Computed values

formula & space group & case & functional & remark & result \\
\hline
Cd$_7$HgS$_2$Se$_6$ & P3m1 & neutral Cd vacancy (VCd) (site 2 of 3), 32-atom host supercell & HSE06 & doubtful: the moment doesn't fit the electron count, so bands are partly filled on this k-mesh & calculated widest band gap in the vicinity of the Fermi level 1.169 eV; calculated energy of the lowest unoccupied state relative to the highest occupied state 0.000 eV; total spin moment m$_s$ of the cell 1 μ_B; largest single-site spin moment (m$_{max}$) 0.249 μ_B \\
Ba$_2$GeBi$_5$ & I4mm & neutral antisite Ge on the Bi sublattice (GeBi) (5-fold site), 32-atom host supercell & r²SCAN & doubtful: the cells may differ in a second way, such as a distortion that only some of them made, so their differences needn't come from the stated change & maximum host-atom displacement Δr$_{max}$ 0.369 Å \\
In$_2$GaAl$_4$P$_7$ & Imm2 & In-site Cd (CdIn), 1 of 4 replaced & MACE-MPA-0 (machine-learned potential) & - & substitutional energy 0.25 eV \\
RhCuSe4 & P2/m & Mn substituting for Cu, 1 in 4 & r2SCAN+rVV10 & - & N(E) within ~0.4 eV of E$_F$ 0.267 states/eV per atom; spin polarisation in the vicinity of the Fermi level 2.04 %; total spin moment m$_s$ of the cell 2.873 μ_B; largest single-site spin moment (m$_{max}$) 3.518 μ_B \\